According to HSE06, InGeSe3 (space group No. 162) has a calculated minimum direct energy gap of 1.83 eV.

At the HSE06 level, In3YN4 (space group No. 8) shows a calculated minimum direct energy gap of 1.38 eV and a calculated band gap with SOC of 1.31 eV.

At the HSE06 level, UAgF6 (space group No. 132) shows a calculated minimum direct energy gap of 3.59 eV and a calculated band gap with SOC of 3.34 eV.

At the HSE06 level, CdAlSbSe (space group Pca21) shows a calculated minimum direct energy gap of 1.78 eV and a calculated band gap with SOC of 1.60 eV.

According to HSE06+D3, ScSbS3 (space group No. 11) has a calculated minimum direct energy gap of 1.53 eV, a calculated band gap with SOC of 1.14 eV, a ρ_calc of 3.96 g/cm^3 and an energy relative to competing phases of 50 meV atom⁻¹.

At the HSE06 level, zinc telluride (space group No. 216) shows a calculated minimum direct energy gap of 2.23 eV. When it is measured, the band gap is 2.26 eV (cubic, 300 K).

At the HSE06 level, vanadium antimonate (space group No. 109) shows a calculated minimum direct energy gap of 2.31 eV.

According to r2SCAN+rVV10, cubic rubidium germanium iodide has a calculated minimum direct energy gap of 0.38 eV.